Simulation summary

cubic TiTaWPt (space group No. 216) by r2SCAN => V/N 16.1 Å^3/atom
monoclinic Ba$_4$Si$_2$Se$_7$S (space group No. 6) by HSE06 (remark: doubtful: it includes the strain energy of another functional's geometry) => formation energy referenced to the P21/m phases of Ba$_2$SiSe$_4$ and Ba$_2$SiS$_4$ 5.159 meV per atom